{"compound": "S at the bcc Mo Σ5 (210)[001] symmetric tilt GB", "system": "area per solute atom of 0.89 nm²", "method": "DFT (r2SCAN)", "remark": "not checked against measurements", "solute segregation energy at the as-cleaved fracture surface, no redistribution to more stable sites, relative to a substitutional site in bulk Mo (negative means attraction to the surface) [eV]": -4.47}